With r2SCAN+rVV10, we obtain for a free-standing (111) film of 5 cation layers cut from monoclinic (P21/c) HfO2 (with 1 H2O taken up on each face per 49 Å² cell) (remark: not checked against measurements; sensitive to the arrangement of H; the k-mesh can miss a band edge) an average ionization potential of the two surfaces of 7.05 eV, a mean of the top- and bottom-surface EAs of 2.38 eV and a calculated energy band gap (counting any surface states) of 4.67 eV.
Calculations on a substrate-free Hf<sub>0.5</sub>Zr<sub>0.5</sub>O<sub>2</sub> film 6 cation layers thick, cut parallel to the (110) plane of the tetragonal P42/nmc crystal (indexed on a 3.6 × 3.6 × 5.2 Å cell, Hf and Zr in alternate planes, 1×2 cell, bare, held to its symmetry) with HSE06 on r2SCAN+rVV10 geometries (remark: this method missed its lab check; keeps its phase only while its symmetry is held; the k-mesh can miss a band edge) yield an IP (bulk VBM, average of both sides) of 9.23 eV.
Calculations on an unsupported (001) nanosheet comprising 6 cationic layers of m-ZrO<sub>2</sub> (P21/c) (each face with 2 extra O in peroxide form per 27 Å² surface cell) with HSE06 on r2SCAN+rVV10 geometries (remark: this method missed its lab check; the k-mesh can miss a band edge) yield an IP (bulk VBM, average of both sides) of 9.64 eV.